First-principles data

Zn3STeSe (Cc, no. 9); PET-OMAD-S (machine-learned potential); polycrystalline shear modulus in the Voigt-Reuss-Hill approximation 27.99 GPa; Hill Young's modulus E_H 72.77 GPa; highest Gamma-point phonon wavenumber of the calculated cell 297.6 cm^-1; formation energy referenced to the Cc phases of Zn3SSe2 and Zn3STe2 8.307 meV/atom; ν_VRH 0.300; polycrystalline longitudinal sound velocity 4.321 km/s
Ga2Al4InP7 (Cm, no. 8); PET-OMat-S (machine-learned potential); polycrystalline shear modulus in the Voigt-Reuss-Hill approximation 44.83 GPa; Hill Young's modulus E_H 112.5 GPa; highest Gamma-point phonon wavenumber of the calculated cell 445.5 cm^-1; formation energy referenced to the Imm2 phases of Ga2Al5P7 and Ga2In5P7 3.557 meV/atom; ν_VRH 0.255; empirical Vickers hardness estimate 6.770 GPa
Zn5STe4 (Imm2); PET-OMAD-S (machine-learned potential); polycrystalline shear modulus in the Voigt-Reuss-Hill approximation 24.63 GPa; Hill Young's modulus E_H 63.80 GPa; ν_VRH 0.295; polycrystalline longitudinal sound velocity 3.910 km/s; isotropic aggregate V_S 2.107 km/s; Debye temperature derived from elastic moduli 236.3 K
HfTaNbSi6 (P2, no. 3); PET-OMAD-S (machine-learned potential); polycrystalline shear modulus in the Voigt-Reuss-Hill approximation 112.8 GPa; Hill Young's modulus E_H 273.3 GPa; ν_VRH 0.212; polycrystalline longitudinal sound velocity 6.314 km/s; isotropic aggregate V_S 3.817 km/s; Debye temperature derived from elastic moduli 511.6 K
Rb2LuGaBr5Cl (P1); HSE (remark: doubtful: the cell is unstable against strain in DFT); polycrystalline shear modulus in the Voigt-Reuss-Hill approximation 3.86 GPa; Hill Young's modulus E_H 10.51 GPa; ν_VRH 0.360; polycrystalline longitudinal sound velocity 2.137 km/s; isotropic aggregate V_S 0.999 km/s; Debye temperature derived from elastic moduli 101.0 K
K4Pd2Te3Se (Cm); GGA-PBEsol; polycrystalline shear modulus in the Voigt-Reuss-Hill approximation 11.14 GPa; Hill Young's modulus E_H 29.14 GPa; highest Gamma-point phonon wavenumber of the calculated cell 213.7 cm^-1; formation energy referenced to the Immm phases of K2PdSe2 and K2PdTe2 8.516 meV/atom; ν_VRH 0.308; polycrystalline longitudinal sound velocity 2.977 km/s
PdTe2 (P-3m1, no. 164); PET-OMAD-S (machine-learned potential); polycrystalline shear modulus in the Voigt-Reuss-Hill approximation 27.83 GPa; Hill Young's modulus E_H 74.39 GPa; single-crystal elastic constant C11 130.6 GPa; single-crystal elastic constant C12 53.20 GPa; single-crystal elastic constant C13 58.09 GPa; single-crystal elastic constant C33 91.02 GPa
Na2TeO4 (I-42m); GGA-PBEsol; polycrystalline shear modulus in the Voigt-Reuss-Hill approximation 5.72 GPa; Hill Young's modulus E_H 15.83 GPa; single-crystal elastic constant C11 37.77 GPa; single-crystal elastic constant C12 22.82 GPa; single-crystal elastic constant C13 20.22 GPa
Sr3SiO (Imma); GGA-PBEsol; polycrystalline shear modulus in the Voigt-Reuss-Hill approximation 23.03 GPa; Hill Young's modulus E_H 60.08 GPa; ν_VRH 0.304; polycrystalline longitudinal sound velocity 4.465 km/s; isotropic aggregate V_S 2.368 km/s; Debye temperature derived from elastic moduli 270.1 K
Ta2Ti2MoP5 (P-6m2, no. 187); PET-OMat-S (machine-learned potential); polycrystalline shear modulus in the Voigt-Reuss-Hill approximation 99.83 GPa; Hill Young's modulus E_H 249.3 GPa; single-crystal elastic constant C11 239.3 GPa; single-crystal elastic constant C12 93.79 GPa; single-crystal elastic constant C13 125.2 GPa; single-crystal elastic constant C33 364.1 GPa
InAl4P4N (R3m, no. 160); PET-MAD-S 1.6+D3(BJ) (machine-learned potential); polycrystalline shear modulus in the Voigt-Reuss-Hill approximation 38.11 GPa; Hill Young's modulus E_H 100.3 GPa; single-crystal elastic constant C11 132.8 GPa; single-crystal elastic constant C12 76.64 GPa; single-crystal elastic constant C13 50.03 GPa; single-crystal elastic constant C33 202.7 GPa
Ba2HfZrSi2O10 (P-1, no. 2); r²SCAN (remark: doubtful: the cell is unstable against strain in DFT); polycrystalline shear modulus in the Voigt-Reuss-Hill approximation 63.76 GPa; Hill Young's modulus E_H 151.8 GPa; ν_VRH 0.190; polycrystalline longitudinal sound velocity 5.386 km/s; isotropic aggregate V_S 3.331 km/s; Debye temperature derived from elastic moduli 456.7 K
K2Na2ZrS3Se (Cm); GGA-PBEsol; polycrystalline shear modulus in the Voigt-Reuss-Hill approximation 4.64 GPa; Hill Young's modulus E_H 12.68 GPa; ν_VRH 0.368; polycrystalline longitudinal sound velocity 3.266 km/s; isotropic aggregate V_S 1.493 km/s
La2Cu2GeAl (P-6m2, no. 187); PET-OMat-S (machine-learned potential); polycrystalline shear modulus in the Voigt-Reuss-Hill approximation 22.44 GPa; Hill Young's modulus E_H 60.49 GPa; single-crystal elastic constant C11 105.0 GPa; single-crystal elastic constant C12 58.65 GPa; single-crystal elastic constant C13 51.94 GPa; single-crystal elastic constant C33 74.19 GPa
Ti5WGa2 (I4/mmm, no. 139); PET-OMat-S (machine-learned potential); polycrystalline shear modulus in the Voigt-Reuss-Hill approximation 47.14 GPa; Hill Young's modulus E_H 125.8 GPa; single-crystal elastic constant C11 231.2 GPa; single-crystal elastic constant C12 59.89 GPa; single-crystal elastic constant C13 95.25 GPa; single-crystal elastic constant C33 179.8 GPa
B1 AlN; GGA-PBEsol; polycrystalline shear modulus in the Voigt-Reuss-Hill approximation 227.0 GPa; Hill Young's modulus E_H 528.6 GPa; single-crystal elastic constant C11 452.7 GPa; single-crystal elastic constant C12 167.3 GPa; single-crystal elastic constant C44 309.8 GPa; ν_VRH 0.164; vs lab value: AlN (P63mc): shear modulus 131 GPa, Poisson's ratio 0.26; AlN (wurtzite, P63mc): Young's modulus 300 GPa (ceramic)
Sr2ZnSi (Amm2, no. 38); PET-OMAD-S (machine-learned potential); polycrystalline shear modulus in the Voigt-Reuss-Hill approximation 19.86 GPa; Hill Young's modulus E_H 49.75 GPa; ν_VRH 0.252; polycrystalline longitudinal sound velocity 3.911 km/s; isotropic aggregate V_S 2.251 km/s; Debye temperature derived from elastic moduli 243.8 K
RuGa2Al6 (P-62m); PET-OMat-S (machine-learned potential); polycrystalline shear modulus in the Voigt-Reuss-Hill approximation 35.51 GPa; Hill Young's modulus E_H 93.61 GPa; single-crystal elastic constant C11 151.9 GPa; single-crystal elastic constant C12 65.43 GPa; single-crystal elastic constant C13 65.95 GPa; single-crystal elastic constant C33 95.14 GPa
HfTi2Li3 (P4/mmm, no. 123); PET-OMat-S (machine-learned potential); polycrystalline shear modulus in the Voigt-Reuss-Hill approximation 22.67 GPa; Hill Young's modulus E_H 59.69 GPa; single-crystal elastic constant C11 66.07 GPa; single-crystal elastic constant C12 51.11 GPa; single-crystal elastic constant C13 48.52 GPa; single-crystal elastic constant C33 60.89 GPa
Hf2V3Mn (R-3m, no. 166); MACE-MPA-0 (machine-learned potential); polycrystalline shear modulus in the Voigt-Reuss-Hill approximation 53.31 GPa; Hill Young's modulus E_H 144.1 GPa; single-crystal elastic constant C11 224.7 GPa; single-crystal elastic constant C12 118.3 GPa; single-crystal elastic constant C13 129.1 GPa; single-crystal elastic constant C33 257.1 GPa
C2BrNO (P-1, no. 2); SevenNet-l3i5+D3(BJ) (machine-learned potential); polycrystalline shear modulus in the Voigt-Reuss-Hill approximation 3.26 GPa; Hill Young's modulus E_H 8.56 GPa; ν_VRH 0.313
Na2In2SiGe3O12 (P1, no. 1); SevenNet-0 (machine-learned potential); polycrystalline shear modulus in the Voigt-Reuss-Hill approximation 37.40 GPa; Hill Young's modulus E_H 96.82 GPa; ν_VRH 0.294; polycrystalline longitudinal sound velocity 5.284 km/s; isotropic aggregate V_S 2.852 km/s; Debye temperature derived from elastic moduli 404.2 K
RuLiZn2 (P4/mmm, no. 123); MACE-MPA-0 (machine-learned potential); polycrystalline shear modulus in the Voigt-Reuss-Hill approximation 49.16 GPa; Hill Young's modulus E_H 128.7 GPa; single-crystal elastic constant C11 194.1 GPa; single-crystal elastic constant C12 24.85 GPa; single-crystal elastic constant C13 106.9 GPa; single-crystal elastic constant C33 168.1 GPa
NaLiSrBr4 (Cm, no. 8); GGA-PBEsol; polycrystalline shear modulus in the Voigt-Reuss-Hill approximation 4.90 GPa; Hill Young's modulus E_H 12.99 GPa; highest Gamma-point phonon wavenumber of the calculated cell 285.5 cm^-1; ν_VRH 0.327; polycrystalline longitudinal sound velocity 2.368 km/s; isotropic aggregate V_S 1.201 km/s